DFT results

r2SCAN+rVV10//rev-vdW-DF2 run on the reaction MoO2Br2* + H* → MoO2Br* + HBr* on Mo(110) precovered with 10.7 H per nm², 1.12 nm² cell (remark: the same calculation in rev-vdW-DF2 missed its lab check on clean surfaces' barriers; it may split as it lands; only an estimate, as no saddle converged) finished: barrier height from the separately adsorbed reactants = 3.00 eV
optB88-vdW//rev-vdW-DF2 run on step in which adsorbed N(CH₃)₂ and adsorbed NH₃ react to give adsorbed HN(CH₃)₂ and adsorbed NH₂ on Hf/N-terminated HfN(100) (remark: the same calculation in rev-vdW-DF2 missed its lab check; the program warned about an electronic state; a lower minimum lies just before the saddle; the top lies below the separated reactants or products) finished: barrier height from the separately adsorbed reactants = -0.11 eV
optB88-vdW//rev-vdW-DF2 run on the reaction Ir(CH2CHCH2)3* + H* → Ir(CH2CHCH2)2* + CH3CHCH2* on Ir(111) (remark: the same calculation in rev-vdW-DF2 missed its lab check; only an estimate, as no saddle converged) finished: barrier height from the separately adsorbed reactants = 0.88 eV
r2SCAN+rVV10//rev-vdW-DF2 run on elementary step cyclo[CCCH₂CHCHCHCH₂CH]* + O* -> cyclo[CCCH₂CHCHCCH₂CH]* + OH* on the Rh(211) surface (remark: the same calculation in rev-vdW-DF2 missed its lab check; the slab's lower magnetic state isn't used) finished: barrier height from the separately adsorbed reactants = 2.07 eV
r2SCAN+rVV10//rev-vdW-DF2 run on reaction WHCl₅* + H* → WCl₅* + H₂* on the W(110) surface (remark: the same calculation in rev-vdW-DF2 missed its lab check; a pose with a barely broken bond is lower; only an estimate, as no saddle converged) finished: barrier height from the separately adsorbed reactants = 1.79 eV
optB88-vdW//rev-vdW-DF2 run on reaction RuO(OH)* + H* → RuO* + H₂O* on the Ru(101̄1) surface (remark: the same calculation in rev-vdW-DF2 missed its lab check; the saddle is only one stage's, and another may be higher; DFT didn't follow the whole path) finished: barrier height from the separately adsorbed reactants = 1.23 eV
rev-vdW-DF2 run on hydrogenation of the surface acac ligand to Hacac* by CH₃CH₂OH*, leaving CH₃CH₂O*, on Ni(111), Hacac: acetylacetone (enol), acac: acetylacetonate (remark: this method missed its lab check; a lower minimum lies just before the saddle) finished: barrier height from the separately adsorbed reactants = 0.11 eV
rev-vdW-DF2 run on elementary step Ti(NH)I₂* + H* → Ti(NH)I* + HI* on N/Ti-terminated TiN(100) (remark: this method missed its lab check; only an estimate, as no saddle converged; the top lies below the separated reactants or products) finished: barrier height from the separately adsorbed reactants = 2.00 eV
r2SCAN+rVV10//rev-vdW-DF2 run on elementary step AlH(CH₃)₂* + TaI₅* → AlH(CH₃)₂I* + TaI₄* on Al-terminated Al₃Ta(110) (remark: the same calculation in rev-vdW-DF2 missed its lab check; only an estimate, as no saddle converged) finished: barrier height from the separately adsorbed reactants = 0.71 eV
optB88-vdW//rev-vdW-DF2 run on reaction MoH2Cp2* + H* → MoH2(Cp)* + CpH* on Si-terminated tetragonal MoSi2(112) (remark: the same calculation in rev-vdW-DF2 missed its lab check; the path may rise further; only an estimate, as no saddle converged; further bonds break past the saddle) finished: barrier height from the separately adsorbed reactants = 1.74 eV
r2SCAN+rVV10//rev-vdW-DF2 run on reaction Sc(Cp)* + H* → Sc* + CpH* on Al/Sc-terminated Al3Sc(111) (remark: the same calculation in rev-vdW-DF2 missed its lab check; the saddle is only one stage's, and another may be higher; DFT didn't follow the whole path) finished: barrier height from the separately adsorbed reactants = 3.11 eV
optB88-vdW//rev-vdW-DF2 run on reaction TiHI₃* + H* → TiI₃* + H₂* on Al-terminated γ-TiAl(110) (remark: the same calculation in rev-vdW-DF2 missed its lab check; the saddle is only one stage's, and another may be higher; a lower path, on which other bonds change too, may exist; DFT didn't follow the whole path) finished: barrier height from the separately adsorbed reactants = 1.42 eV
optB88-vdW//rev-vdW-DF2 run on the reaction TaNBr* + H* → TaN* + HBr* on N-terminated ε-TaN(10-11) (remark: the same calculation in rev-vdW-DF2 missed its lab check; probably too high; only an estimate, as no saddle converged) finished: barrier height from the separately adsorbed reactants = 3.40 eV